Calculated properties

compound & symmetry & case & functional & remark & result \\
\hline
c-indium(III) oxide & - & Be$_{In}$ defect, charge -1, C1 symmetry, local vibrational mode: the 2nd highest of 3 found about its light atoms & HSE06 at r2SCAN's lattice & its lab check passed, but had no case like this & vibrational frequency in the harmonic approximation 737 1/cm \\
amorphous InGaZnO4 with 6.9 OH per nm² & - & band of the bend of OH bonded to two Zn (mixed with the bend of OH bonded to Ga and In; the lower in wavenumber of 2 such; one mode per cell) at the reacting site after the step O-SiH3* + H2O → O-SiH2(OH)* + H2 (earlier: SiH3(NiPr2) binds at O-H and loses NiPr2 as HNiPr2), 1.2 nm² cell & DFT-PBEsol & such values missed their lab check in r2SCAN+rVV10; one small patch, and a learned potential made the glass; the product may have lower forms & vibrational frequency in the harmonic approximation 729 1/cm \\
alpha-molybdenum ditelluride & - & Al$_{i}$ defect & DD-RSH-CAM & this charge state isn't settled & d$_{min}$(Al–Mo), q = 0 2.40 Å; d$_{min}$(Al–Mo), q = -1 2.40 Å \\
unsupported (0001) slab of corundum-type α-Al$_{2}$O$_{3}$ (space group R-3c) containing 7 cation layers & - & hkl referred to a 4.8×4.8×13.0 Å cell, p(2×2) surface cell, clean surfaces, 2 Ca substituting Al and 1 O vacancy per 78 Å², dopants in the topmost cation layer & LDA on r2SCAN+rVV10 geometries & not checked against measurements & solution energy (taking up rock-salt CaO and giving off corundum) 0.978 eV per Ca; ΔE$_{vac}$(doped) − ΔE$_{vac}$(undoped) with ΔE$_{vac}$ taken as dopant-side face minus far face 1.14 eV \\
[Sc(SO$_{4}$)(H$_{2}$O)$_{5}$]⁺(aq) + SO$_{4}$²⁻(aq) ⇌ [Sc(SO$_{4}$)$_{2}$(H$_{2}$O)$_{4}$]⁻(aq) + H$_{2}$O & - & ligand, in any protonation state: sulfate & r2SCAN-D4/SMD//B3LYP-D4 with no outer waters & the same calculation in ωB97M-V/SMD missed its lab check; the method's mean absolute error on like measurements is 10.1 log units & log10 of the stability constant at 25 °C 13.2 \\
MgO (magnesium oxide) & - & P$_{O}$ defect, defect charge of -1 & PBEsol (partly with r2SCAN force constants) + T-matrix & not checked against measurements; the defect's scattering is probably a little low; a charged defect's resonance can depend on the cell's size & lowest phonon scattering resonance frequency (sharp or broad) from phase-shift analysis 5.7 THz \\
Hf$_{2}$Si$_{2}$O$_{5}$N$_{2}$ in non-crystalline form & - & reaction Hf-N + H2 → Hf-H + H-N of one molecule with one Hf-N bond, one bond chosen as representative, 2.46 Å long, coordination 5 O + 3 N at the attacked Hf and 1 Si + 3 Hf at the leaving N, angles to the bond at that N 94°, 94°, 127° & rev-vdW-DF2 on r2SCAN+rVV10 geometries & barely checked against measurements; a learned potential made the glass; probably about 0.2 eV too low, to judge by coupled cluster on molecules; the search is unsure in glasses with a metal; a higher saddle may lie on the way & reaction barrier measured from the free molecule and the empty glass 2.10 eV; activation energy relative to the molecule's lowest-energy state next to the bond 1.05 eV \\
(110) surface of CuCl & - & ligand transfer Cl* + SiI(CH3)3 → I* + SiCl(CH3)3, which hands I to a top Cu atom (originally bonded to 3 Cl), 1.60 nm² slab cell & r2SCAN+rVV10 & the whole slab distorted, so it may not be the real surface & ZPE(TS) − ZPE(adsorbed state) 0.00 eV; ZPE correction to the transition-state energy (vs. separated reactants) 0.02 eV; change in zero-point energy on adsorption, before reaction 0.02 eV; change in zero-point energy from the separated reactants to the separated products 0.00 eV \\
(CH3)2NNH2* on Br-precovered Mo(110), 5.3 Br nm⁻² & - & 1.12 nm² cell & r2SCAN+rVV10//rev-vdW-DF2 & the same calculation in rev-vdW-DF2 missed its lab check on clean surfaces & adsorbate binding energy (negative = attractive) -1.24 eV; E$_{ads}$ − E$_{ads}$(clean surface), positive if weaker 0.74 eV \\
Al7 B1 N8 & #8 & Na$_{Al}$ defect, ordered alloy, Wyckoff position 4b coordinated by 4 N atoms at 1.90 Å on average, in the growth limit that minimizes the defect formation energy, with Na and Al chemical potentials of -0.03 and -2.23 eV referenced to the pure elements & r2SCAN with HSE06 band edges + a polaron self-interaction correction & a lower state may be missing; the host itself is unstable; the chemical potentials are unsure; not converged with the cell's size; not checked against measurements & formation energy at the VBM for charge state -1 5.65 eV \\
amorphous In-Ga-Zn-O (In:Ga:Zn = 3:1:2) & - & Ga atom (bonded to 4 O; 3.07 Å from the defect) at an O vacancy holding two H (charge 0; as two H on metals; the missing O was bonded to 2 In, 1 Ga and 1 Zn; nearest metals In at 2.0 Å, In at 2.2 Å, Ga at 2.3 Å, Zn at 2.8 Å and Ga at 3.3 Å) & DFT-r2SCAN & such values missed their lab check; a learned potential made the glass; includes a lasting rearrangement of the glass & NQCC C_Q for Ga-71 22.4 MHz; asymmetry parameter η of the electric field gradient tensor 0.14 \\
Al(N(CH3)2)2 adsorbed on Al-terminated D023-ZrAl3(110) & - & - & rev-vdW-DF2 & this method missed its lab check & formation energy relative to Al(s), CH$_{4}$(g), NH$_{3}$(g) and H$_{2}$(g) 1.09 eV \\
H in place of one Cu atom 3.7 Å below the Cu(110) surface & - & H sits at the side of the vacancy, whose formation is included & rev-vdW-DF2 & - & height of the hydrogen atom over the uppermost atoms of the pristine surface -2.49 Å; distance of H from the ideal lattice position 1.73 Å; distance between H and the closest Cu atom 1.81 Å; q$_{Bader}$(H) -0.21 e; largest atomic displacement in the host lattice 0.06 Å \\
Al-precovered Rh(211) slab (5.6 Al atoms/nm²) with adsorbed Rh(acac)3 & - & 1.78 nm² cell, acac: acetylacetonate & rev-vdW-DF2 & this method missed its lab check on clean surfaces & adsorbate binding energy (negative = attractive) -2.95 eV; E$_{ads}$ − E$_{ads}$(clean surface), positive if weaker -0.13 eV \\
GeS$_{2}$ in non-crystalline form & - & one CO2 molecule, energetically preferred site in one glass model, centered 3.4 Å from the nearest atom of the unperturbed network, closest approach O–S at 3.19 Å & r2SCAN on r2SCAN+rVV10 geometries & not checked against measurements; a learned potential made the glass & dissolution energy (referenced to the free gas, negative if favorable) -0.17 eV \\
interstitial Ga near the interface of amorphous HfO2 on amorphous In3GaZn2O8 & - & 0.6 Å into the amorphous In3GaZn2O8 from interface 2, bonded to 6 O at charge +3, Fermi level at the VBM of amorphous In3GaZn2O8, against α-Ga & DFT-r2SCAN & one site in one model; includes a wider rearrangement of the stack; not converged with the cell's size; not checked against measurements & defect formation energy in charge state +3 -5.47 eV \\